Calculated properties

CoPt6Fe5 (space group Cmmm)
functional: PBEsol
electronic DOS in a window of about ±0.4 eV centered on the Fermi energy: 0.824 states/eV per atom
near-E_F spin polarization: -38.41 %
largest atomic spin magnetic moment: 2.940 μB

Rb2PdPtO4 (space group Amm2)
functional: SevenNet-0 (machine-learned potential)
bulk modulus B_0: 29 GPa

AgAl3In2Se8 (space group P-4)
functional: r2SCAN
direction-averaged hole mass m_h (harmonic mean): 0.993 m_e
optical transition energy (median): 5.644 eV

tetragonal Sc₂FeIr (space group P4/mmm, No. 123)
functional: MACE-MPA-0 (machine-learned potential)
Voigt–Reuss–Hill shear modulus: 55.35 GPa
E_Hill: 144.4 GPa
second-order elastic constant C11: 191.1 GPa
second-order elastic constant C12: 81.49 GPa
second-order elastic constant C13: 87.44 GPa
second-order elastic constant C33: 219.2 GPa

Li2CaGe (space group Fm-3m)
functional: vdW-DF-C09
electronic DOS in a window of about ±0.2 eV centered on the Fermi energy: 0.073 states/eV per atom
Voigt–Reuss–Hill shear modulus: 34.74 GPa
E_Hill: 81.65 GPa
second-order elastic constant C11: 74.87 GPa
second-order elastic constant C12: 25.37 GPa
second-order elastic constant C44: 43.61 GPa

tetragonal CuBeSe₂ (space group I4̄2d, No. 122), uniaxially strained by +0.5% along [110]
functional: WC
electronic DOS in a window of about ±0.2 eV centered on the Fermi energy: 0.675 states/eV per atom

rhombohedral HfTa₃C₃Si (space group R3m, No. 160)
functional: mBEEF
electronic DOS in a window of about ±0.2 eV centered on the Fermi energy: 0.451 states/eV per atom

trigonal Pb₇Bi₂ (space group P3̄1m, No. 162), biaxially strained by -2.4% in the (0001) plane
functional: r2SCAN
mass density: 11.26 g/cm³
ε_zz (z normal to the (0001) plane): 2.391 %

tetragonal Al₃MoRu₂ (space group P4/mmm, No. 123)
functional: SevenNet-0 (machine-learned potential)
lowest zone-center optical phonon frequency (negative if imaginary): 81.84 cm⁻¹

Mn2HfTeO8 (space group Cmmm), spins alternating (001) planes
functional: HSE06
total magnetic moment per atom: 0.00 μ_B/atom

Ti2Ir (space group Fd-3m)
functional: r2SCAN
remark: doubtful: it includes the strain energy of another functional's geometry
formation energy: -0.71 eV atom⁻¹

monoclinic La₄N₂O₃ (space group C2/m, No. 12), biaxially strained by +0.8% in the (001) plane
functional: HSE06
unit-cell parameter a: 12.28 Å
b-axis lattice constant: 3.713 Å
c-axis lattice parameter: 9.337 Å
mass density: 6.022 g/cm³
mean nearest-neighbor separation: 2.400 Å
smallest first-neighbour distance of nitrogen: 2.329 Å

rhombohedral Pd₈Ga₆SnGe (space group R3, No. 146), biaxially strained by +1% in the (0001) plane
functional: r2SCAN
calculated band gap E_g: 0.00 eV

monoclinic Co₂Pt₂Cu₃ (space group C2/m, No. 12), biaxially strained by +1.5% in the (001) plane, cell otherwise fixed
functional: r2SCAN
total magnetic moment per atom: 0.62 μ_B/atom

orthorhombic AgAu₂Pb (space group Cmc2₁, No. 36)
functional: HSE06
volume: 21.0 Å³ per atom

monoclinic AlVCl₄I₂ (space group C2/m, No. 12), at the lattice parameters of VCrCl₄I₂
functional: HSE06
calculated band gap E_g: 2.24 eV

η2-AlCu, biaxially strained by +2.25% in the (001) plane, cell otherwise fixed
functional: BLYP
electronic DOS in a window of about ±0.2 eV centered on the Fermi energy: 0.229 states/eV per atom
ΔE vs. the undeformed cell: 10.57 meV atom⁻¹
average in-plane stress (σ_xx + σ_yy)/2 (tensile > 0): 4.803 GPa

orthorhombic Pd₃S (space group Cmcm, No. 63), under uniaxial strain of +3% in the [100] direction, other dimensions fixed
functional: r2SCAN
mean nearest-neighbor separation: 2.328 Å
smallest first-neighbour distance of sulfur: 2.304 Å
longest S–X distance (X = first-shell neighbor): 2.460 Å

MnB4 (space group Pnnm), +0.75% uniaxial strain along [001]
functional: r2SCAN
total magnetic moment per atom: 0.14 μ_B/atom

hexagonal CsErS₂ (space group P6₃/mmc, No. 194)
functional: PBEsol
remark: not the ground state
largest atomic spin magnetic moment: 2.780 μB

tetragonal Sr₂Pd₄ZnSi₃ (space group P4̄m2, No. 115)
functional: HSE06
bulk modulus B_0: 98 GPa

rhombohedral In₂Al₅As₄P₃ (space group R3m, No. 160), P = 2 GPa
functional: HSE06
ΔV/V: -2.480 %

TiPdGe (space group Pnma)
functional: PBEsol
electronic DOS in a window of about ±0.4 eV centered on the Fermi energy: 0.468 states/eV per atom
Voigt–Reuss–Hill shear modulus: 78.00 GPa
E_Hill: 202.9 GPa
VRH Poisson's ratio: 0.301
polycrystalline longitudinal sound velocity: 5.753 km/s
v_t (polycrystal): 3.070 km/s

tetragonal NiGe₂ (nickel digermanide) (space group I4/mmm, No. 139)
functional: SevenNet-0 (machine-learned potential)
formation energy: 0.10 eV atom⁻¹